DFT results

r2SCAN+D3(BJ) predicts that Al4S4TeSe (Cm) has a lowest optical phonon at the zone centre (negative if imaginary) of 44.84 cm⁻¹.